Computed values

r2SCAN with spin–orbit coupling gives hole-type charge carriers in chalcopyrite GaAgSe2 (remark: The undoped crystal's own electrons and holes change the coefficient by 10 μV/K or more up to 10¹⁸ per cm³ at 900 K, and the second set's often at heavier doping and lower temperature too. Those values hang on the gap, and on giving electrons and holes the same relaxation time. r2SCAN usually makes a gap too narrow. HSE06 gives these bands a gap of 1.41 eV) a maximum S²σ/τ at 300 K of 10 ×10¹⁰ W/(m K² s), a maximum S²σ/τ at 600 K of 29 ×10¹⁰ W/(m K² s) and a maximum S²σ/τ at 900 K of 45 ×10¹⁰ W/(m K² s).
r²SCAN predicts that CaCu3Ga2Ta2O12 (Pn-3) (at 600 K) has a third-order anharmonic force in classically sampled thermal configurations as a percent of the harmonic force of 21, a four-phonon percentage of the total scattering rate of heat-carrying phonons of 8 and a wave-like tunneling share of κL in percent of 24.